Computed values

Within optB88-vdW, monoclinic Ir₂PdRuSi₈ (P2/m) (external pressure of 2.5 GPa) is found to have a density of states within about 0.4 eV of the Fermi level of 0.360 states/eV per atom.
Within RPBE+D3, B3 AlP (external pressure of 1.5 GPa) is found to have a mean electronic relative permittivity of 7.942, a long-wavelength refractive index (mean over directions) of 2.818 and a birefringence (extraordinary less ordinary index) of 0.000. As measured, AlP (F-43m) at ambient pressure has a refractive index of 3.03 (near the band gap wavelength). As measured, AlP (cubic, F-43m) at ambient pressure has an electronic permittivity of 7.4.
Within SevenNet-l3i5 (machine-learned potential), rhombohedral AgEuO₂ (R3̄m) is found to have a shear modulus (Hill average) of 22.19 GPa, a Young's modulus (Hill average) of 61.55 GPa, an elastic constant C11 of 124.6 GPa, an elastic constant C12 of 57.76 GPa, an elastic constant C13 of 69.07 GPa and an elastic constant C33 of 201.7 GPa.
orthorhombic FeTeSe (Pmn2₁) (+0.75% strain applied along the [010] axis) was studied in GGA-PBE, where its volume equals 19.6 Å³/atom.
Within r²SCAN+rVV10, tetragonal Al₃PAs₂ (I4̄m2) is found to have a volume of 21.9 Å³/atom.
Within rSCAN, hexagonal ordered ScIn₀.₅Ga₀.₅O₃ (P6̄m2) (remark: doubtful: it includes the strain energy of another functional's geometry) is found to have a formation energy of -2.85 eV/atom.
δ′-NbN (-0.5% isotropic strain within the (0001) plane) was studied in GGA-PBE, where its lowest optical phonon at the zone centre (negative if imaginary) equals 169.7 cm⁻¹.
A two-dimensional crystal of GeBiInTe₄ (+0.5% equibiaxial in-plane strain) was studied in LDA (remark: doubtful), where its electron affinity equals 4.81 eV.